{"compound": "non-crystalline Si0.877N0.123:H (27 at.% H, mass density 2.093 g cm⁻³)", "method": "r2SCAN+rVV10", "remark": "a learned potential made the glass; this method failed its lab check; its conductivities tend to be low", "thermal conductivity (Allen-Feldman, 300 K) [W/m-K]": 0.561, "heat diffusivity at 300 K [mm²/s]": 0.326}
{"compound": "non-crystalline P–Se–S (5 at.% P, 68 at.% Se and 27 at.% S)", "method": "r2SCAN+rVV10", "remark": "a learned potential made the glass; this method failed its lab check; its conductivities tend to be low", "thermal conductivity (Allen-Feldman, 300 K) [W/m-K]": 0.120, "heat diffusivity at 300 K [mm²/s]": 0.0950}